Simulation summary

transition-state theory on optB88-vdW//r²SCAN+rVV10 gives H2O adsorbed on a full inhibitor layer of butanethiol (bound by BuSH + OH* → C4H9S* + H2O; 3.3 per nm²) on OH-terminated amorphous HfO$_2$ (6.7 OH nm⁻²) (1.19 nm² surface unit cell, gas-phase pressure of 10 Pa) (remark: r2SCAN+rVV10 missed its lab check on layers' densities and losses; one patch of a glass that a learned potential made) a log10 of the equilibrium fractional coverage by the intact molecule, ignoring reactions (250 °C) of -6.8. transition-state theory on optB88-vdW//r²SCAN+rVV10 predicts that phenylphosphonic acid adsorbed on OH-terminated amorphous SiO$_2$ (4.1 OH nm⁻²) (1.45 nm² surface unit cell, gas-phase pressure of 10 Pa) (remark: not checked against measurements; one patch of a glass that a learned potential made; the slab has a lower form) has a log10 of the equilibrium fractional coverage by the intact molecule, ignoring reactions (250 °C) of 0.0. transition-state theory on optB88-vdW//r²SCAN+rVV10 gives MoO2Cl2 adsorbed on a full inhibitor layer of benzotriazole (bound by benzotriazole → C6H5N3*; 2.0 per nm²) on Mo (110), bare (1.54 nm² surface unit cell, gas-phase pressure of 10 Pa) (remark: not checked against measurements; with estimated vibrations) a log10 of the equilibrium fractional coverage by the intact molecule, ignoring reactions (400 °C) of 0.0. transition-state theory on r²SCAN+rVV10 gives bis(ethylcyclopentadienyl)ruthenium adsorbed on a full inhibitor layer of 2,2,6,6-tetramethyl-3,5-heptanedione (enol) (bound by Hthd → C11H19O2* + ½ H2; 1.3 per nm²), less one molecule per cell, on Cu (111), bare (1.48 nm² surface unit cell, gas-phase pressure of 10 Pa) (remark: not checked against measurements; the inhibitors move aside, over an unknown barrier; with estimated vibrations) a log10 of the equilibrium fractional coverage by the intact molecule, ignoring reactions (250 °C) of -3.8. transition-state theory on rev-vdW-DF2//r²SCAN+rVV10 predicts that Mo(CO)6 adsorbed on a full inhibitor layer of ethanethiol (bound by EtSH → C2H5S* + ½ H2; 6.1 per nm²), less one molecule per cell, on W (110), bare (1.48 nm² surface unit cell, gas-phase pressure of 10 Pa) (remark: not checked against measurements; with estimated vibrations) has a log10 of the equilibrium fractional coverage by the intact molecule, ignoring reactions (250 °C) of -11.3. transition-state theory on HSE06-D3(BJ)//r²SCAN+rVV10 predicts that GeH4 adsorbed on OH-terminated amorphous Al$_2$O$_3$ (7.2 OH nm⁻²) (1.11 nm² surface unit cell, gas-phase pressure of 10 Pa) (remark: not checked against measurements; includes a surface proton's move; one patch of a glass that a learned potential made; the slab has a lower form) has a log10 of the equilibrium fractional coverage by the intact molecule, ignoring reactions (250 °C) of -6.4. transition-state theory on rev-vdW-DF2//r²SCAN+rVV10 gives dimethylbis(methylcyclopentadienyl)hafnium adsorbed on a full inhibitor layer of acetic acid (bound by AcOH + NH2* → C2H3O2* + NH3; 4.3 per nm²), less one molecule per cell, on amorphous Si$_3$N$_4$, surface groups: 4.3 NH$_2$/nm² + 4.3 NH/nm² (1.16 nm² surface unit cell, gas-phase pressure of 10 Pa) (remark: not checked against measurements; crowded by its periodic images; one patch of a glass that a learned potential made; the slab has a lower form; with estimated vibrations) a log10 of the equilibrium fractional coverage by the intact molecule, ignoring reactions (250 °C) of -7.2. transition-state theory on optB88-vdW//r²SCAN+rVV10 gives tricarbonyl(trimethylenemethane)ruthenium adsorbed on a full inhibitor layer of aniline (bound by aniline + OH* → C6H6N* + H2O; 2.7 per nm²) on OH-terminated amorphous TiO$_2$ (4.1 OH nm⁻²) (1.46 nm² surface unit cell, gas-phase pressure of 10 Pa) (remark: not checked against measurements; one patch of a glass that a learned potential made; with estimated vibrations) a log10 of the equilibrium fractional coverage by the intact molecule, ignoring reactions (250 °C) of -4.0. transition-state theory on rev-vdW-DF2//r²SCAN+rVV10 predicts that WCl5 adsorbed on a full inhibitor layer of acetylacetone (enol) (bound by Hacac → C5H7O2* + ½ H2; 3.4 per nm²), less one molecule per cell, on pristine (100) surface of TiN (1.78 nm² surface unit cell, gas-phase pressure of 10 Pa) (remark: not checked against measurements; with estimated vibrations) has a log10 of the equilibrium fractional coverage by the intact molecule, ignoring reactions (400 °C) of 0.0. transition-state theory on rev-vdW-DF2//r²SCAN+rVV10 predicts that GeH4 adsorbed on Si(110) surface with each topmost Si atom capped by one hydrogen atom (1.25 nm² surface unit cell, gas-phase pressure of 10 Pa) (remark: not checked against measurements) has a log10 of the equilibrium fractional coverage by the intact molecule, ignoring reactions (250 °C) of -8.8. transition-state theory on r²SCAN+rVV10 gives tricarbonyl(1,3-cyclohexadiene)ruthenium adsorbed on Ru (0001), bare (1.01 nm² surface unit cell, gas-phase pressure of 10 Pa) a log10 of the equilibrium fractional coverage by the intact molecule, ignoring reactions (250 °C) of 0.0. transition-state theory on rev-vdW-DF2//r²SCAN+rVV10 gives MoCl5 adsorbed on a full inhibitor layer of acetic acid (bound by AcOH + OH* → C2H3O2* + H2O; 3.8 per nm²) on disordered RuO$_2$/Ru(0001) with 3.8 OH nm⁻², a stand-in for ruthenium's native oxide (1.57 nm² surface unit cell, gas-phase pressure of 10 Pa) (remark: not checked against measurements; its electronic state is in doubt; one patch of a glass that a learned potential made; with estimated vibrations) a log10 of the equilibrium fractional coverage by the intact molecule, ignoring reactions (400 °C) of -7.1. transition-state theory on HSE06-D3(BJ)//r²SCAN+rVV10 predicts that Hf(NO3)4 adsorbed on Cu$_2$O(100) model of the Cu native oxide, with 5.6 bridging OH sites per nm² (1.43 nm² surface unit cell, gas-phase pressure of 10 Pa) (remark: not checked against measurements) has a log10 of the equilibrium fractional coverage by the intact molecule, ignoring reactions (250 °C) of -0.5. transition-state theory on HSE06-D3(BJ)//r²SCAN+rVV10 gives bis(ethylcyclopentadienyl)ruthenium adsorbed on a full inhibitor layer of ethanol (bound by EtOH + OH* → C2H5O* + H2O; 4.5 per nm²) on hydroxylated ($\bar{1}$11) surface of monoclinic ZrO$_2$, with 4.5 bridging OH groups per nm² (1.33 nm² surface unit cell, gas-phase pressure of 10 Pa) (remark: not checked against measurements; with estimated vibrations) a log10 of the equilibrium fractional coverage by the intact molecule, ignoring reactions (250 °C) of -7.4.